Simulation summary

An O atom (bonded to 2 In, 1 Ga and 1 Zn; 3.28 Å from the defect) at interstitial H (charge -1; as a hydroxyl; nearest metals Zn at 2.6 Å, Zn at 2.7 Å, In at 2.7 Å, Ga at 3.1 Å and Ga at 3.3 Å) in amorphous InGaZnO4 was studied in HSE06 on r2SCAN geometries (remark: such values missed their lab check; a learned potential made the glass; metals trap two of the electrons, and in HSE06 such forms are almost never as stable as charge +1; includes a lasting rearrangement of the glass; the sign means little, as η is near 1), where its nuclear quadrupole coupling constant C_Q of ¹⁷O equals 3.31 MHz.

the gas-phase protolysis NbF5 + CH3OH → Nb(CH3O)F4 + HF was studied in PBE0-D3(BJ)//ωB97X-D3(BJ) (remark: the same calculation in ωB97M-V missed its lab check on transition metals' reaction enthalpies), where its ΔHr(T = 298 K) equals 2.0 kJ/mol.

The reaction O-H* + SiMeCl3 → O-SiMeCl2* + HCl (first ligand exchange) on α-cristobalite SiO2(101) with 4.9 single silanols per nm² (1.63 nm² cell) was studied in transition-state theory on HSE06-D3(BJ)//r2SCAN+rVV10 with a ωB97M-V cluster correction (remark: r2SCAN+rVV10 missed its lab check on barriers), where its log10 k for the surface reaction of the adsorbed reactant (k in s⁻¹, 300 °C) equals 3.9 and its log10 k for the surface reaction of the adsorbed reactant (k in s⁻¹, 400 °C) equals 5.0.

Tricarbonyl(cycloheptatriene)molybdenum adsorbed on a full inhibitor layer of (dimethylamino)trimethylsilane (bound by SiMe3(NMe2) + H* → SiC3H9* + C2H7N; 2.7 per nm²), less one molecule per cell, on amorphous Al2O3 with 7.2 OH per nm² (1.11 nm² cell) was studied in transition-state theory on r2SCAN+rVV10 (remark: not checked against measurements; one patch of a glass that a learned potential made; the slab has a lower form; with estimated vibrations), where its Arrhenius parameter Ea of molecular desorption at 250 °C equals 0.97 eV, its base-10 logarithm of the Arrhenius A factor for non-dissociative desorption in s⁻¹ at 250 °C equals 19.9, its base-10 logarithm of the rate constant for desorption of the intact molecule in s⁻¹ at 150 °C equals 8.3, its base-10 logarithm of the rate constant for desorption of the intact molecule in s⁻¹ at 250 °C equals 10.5 and its base-10 logarithm of the rate constant for desorption of the intact molecule in s⁻¹ at 350 °C equals 12.0.

Within DFT-r2SCAN, an O atom (bonded to 1 In and 3 Zn; 3.40 Å from the defect) at an O vacancy (charge +2; the missing O was bonded to 2 In and 2 Zn; nearest metals In at 1.8 Å, Zn at 2.2 Å, Zn at 2.5 Å, In at 2.9 Å and Zn at 3.2 Å) in amorphous In-Zn oxide (In:Zn = 1:5) (remark: such values missed their lab check; a learned potential made the glass) is found to have a nuclear quadrupole coupling constant C_Q of ¹⁷O of -0.95 MHz and a quadrupolar asymmetry parameter ηQ of 0.84.

Within a collision-limit estimate on CCSD(T)//PBE0-D3(BJ), the gas-phase reaction Zr(SiMe3)Cl3 → ZrCl3 + SiMe3 (remark: not checked against measurements) is found to have a log10 k∞ (s⁻¹), upper bound, 200 °C of -7.0, a log10 k∞ (s⁻¹), upper bound, 300 °C of -2.4 and a log10 k∞ (s⁻¹), upper bound, 400 °C of 0.8.

Within DFT-r2SCAN, platinum in an interstitial position (Pt_{i}) in diamond cubic Si (Fd-3m, #227) (ground-state configuration in each charge state) is found to have a lowest eigenvalue of the elastic dipole tensor in charge state 0 (positive for lattice expansion) of 7.9 eV, a middle principal value of the elastic dipole tensor Pij at q = 0 (positive = expands the crystal) of 8.8 eV and a largest principal value of the elastic dipole tensor in charge state 0 (positive for lattice expansion) of 8.8 eV.

SrTiO3 perovskite ((110) film at -3% biaxial strain, space group Imm2, pseudocubic axes a ≤ b) was studied in DFT-PBEsol (remark: the same calculation in r2SCAN+rVV10 missed its lab check; functionals disagree on whether it's polar; the cell is polar, so this may be a frozen ferroelectric's response; r2SCAN+rVV10 missed a lab check of how strain shifts anatase's soft mode; omits the quantum motion that keeps real SrTiO3 non-polar), where its soft-mode wavenumber along a equals 72 1/cm, its wavenumber of the soft transverse optical phonon polarised along b equals 72 1/cm, its frequency of the soft mode polarized along c equals 165 1/cm, its relative contribution of the soft mode to the lattice dielectric constant along a equals 0.29, its fraction of the b-axis ionic permittivity due to the soft mode equals 0.27 and its fractional soft-mode contribution to ε_ion along c equals 0.46.

Within LAK on r2SCAN geometries, an O atom (bonded to 1 In and 2 Zn; to 1 In and 3 Zn without the defect; 3.45 Å from the defect) at an O vacancy holding one H (charge -1; as H on metal; the missing O was bonded to 2 Ga and 1 Zn; nearest metals Zn at 1.2 Å, Ga at 1.8 Å, Ga at 2.2 Å, Zn at 3.1 Å and Zn at 3.6 Å) in amorphous In-Ga-Zn-O (In:Ga:Zn = 1:3:2) (remark: such values missed their lab check; a learned potential made the glass; metals trap two of the electrons, and in HSE06 such forms are almost never as stable as charge +1; includes a lasting rearrangement of the glass) is found to have a nuclear quadrupole coupling constant C_Q of ¹⁷O of -5.37 MHz.

The reaction RuO4 → RuO3* + O* at a full inhibitor layer of benzotriazole (bound by benzotriazole → C6H4N3* + ½ H2; 4.7 per nm²) on clean copper (111) surface (in-plane cell area 1.48 nm²) was studied in optB88-vdW//r2SCAN+rVV10 (remark: not checked against measurements; the inhibitors move aside, over an unknown barrier), where its ΔE_rxn (separated reactants → adsorbed products) equals -1.04 eV.

Within HSE06 on r2SCAN geometries, P-4m2 Si3Ge with 7.5×10²⁰ C atoms/cm³ occupying 2.08% of the Si positions (ordered alloy, periodic array of neutral dopants, site beside 4 Si, at the undoped r2SCAN lattice, site symmetry -42m, no spin-orbit coupling) (remark: not checked against measurements; another form is close in energy, and other methods may prefer it) is found to have a number of free charge carriers in the host bands per impurity atom of 0.00 and a computed gap between occupied and unoccupied bands of the doped supercell at the sampled k-points of 0.891 eV.

the gas-phase reaction SiF3N(CH3)2 → SiF3NCH3 + CH3 was studied in CCSD(T)//PBE0-D3(BJ), where its ΔHr(T = 298 K) equals 372.7 kJ/mol.

Within PBE0-D3(BJ), the gas-phase reaction SiMe2Cl2 + HF → SiMe2FCl + HCl (remark: not checked against measurements; the barrier from the reactants' complex may be much higher) is found to have a HTS − ΣH(separated reactants) at 298 K, one step of 105.2 kJ/mol and a S(TS) − ΣS(separated reactants) at 298 K and 1 bar, one step of -141 J/(mol K).

a free-standing (100) film of 6 cation layers cut from monoclinic (P21/c) HfO2 (with 2 HF taken up on each face per 27 Å² cell) was studied in LDA on r2SCAN+rVV10 geometries (remark: not checked against measurements), where its surface energy per unit area (mean of both faces, relative to the crystal and free HF at 0 K) equals -0.9 J m-2, its total energy referenced to the bulk monoclinic (P21/c) crystal and isolated HF molecules at T = 0 K equals -266.8 meV per cation and its binding energy per adsorbed HF relative to the pristine film (negative for favorable binding) equals -2.528 eV.

Within r2SCAN+rVV10, the reaction Mo(C6H6)2 → C12H11Mo* + H* (by C-H scission) at a full inhibitor layer of butanethiol (bound by BuSH → C4H9S* + ½ H2; 5.9 per nm²), less one molecule per cell, on bare Mo(110) (1.54 nm² cell) (remark: not checked against measurements; a spectator ligand has slipped on or left its metal) is found to have an Ea from the adsorbed state of 3.16 eV.

Within ωB97M-V/C-PCM//B3LYP-D4, the aqueous cleavage of the Si-O bond of Si(OH)2-O in the ring Si(OH)2O(Si(OH)2O)3 (a cluster model of SiO2) by water (3 further explicit waters, in pure water, associative path) (remark: this method missed its lab check) is found to have a Gibbs free energy change from the separated reactants to the product complex at 25 °C of 8.2 kJ/mol.